Calculated properties

* Mg₄SSe₂Te (C222), chemically ordered, C222: HSE06 hybrid DFT energy relative to the P4̄m2 ordering -3.458 meV per atom
* Ga₃BP₄ (P4̄m2), chemically ordered, Pmm2: HSE06 hybrid DFT (remark: doubtful: it includes the strain energy of another functional's geometry) energy relative to the P4̄m2 ordering 0.010 meV per atom
* Ti₂Rh₂Co₂ZnAl (Imma): HSE06 hybrid DFT (remark: doubtful: it includes the strain energy of another functional's geometry) energy relative to the P4̄m2 ordering -5.533 meV per atom
* CuInSe₂ (Ima2), chemically ordered, Ima2: N12 (remark: doubtful: it includes the strain energy of another functional's geometry) energy relative to the P4̄m2 ordering 27.19 meV per atom
* In₄PAsSb₂ (C2): GGA-PBEsol energy relative to the P4̄m2 ordering -5.493 meV per atom
* CuGaS₂ (Ima2): GGA-PBEsol energy relative to the P4̄m2 ordering 39.67 meV per atom
* Cs₃RbSe₂ (Fmmm): DFT-LDA (remark: doubtful: it includes the strain energy of another functional's geometry) energy relative to the P4̄m2 ordering -1.191 meV per atom
* Mn₂IrCo₂PdAl₂ (Pmmm): r2SCAN meta-GGA (remark: doubtful: it includes the strain energy of another functional's geometry) energy relative to the P4̄m2 ordering 31.41 meV per atom
* Hg₄SSe₂Te (C2): SCAN+rVV10 (remark: doubtful: it includes the strain energy of another functional's geometry) energy relative to the P4̄m2 ordering -0.932 meV per atom
* Ir₃NiSi₂ (I4̄2d): vdW-DF-cx (remark: doubtful: it includes the strain energy of another functional's geometry) energy relative to the P4̄m2 ordering -0.511 meV per atom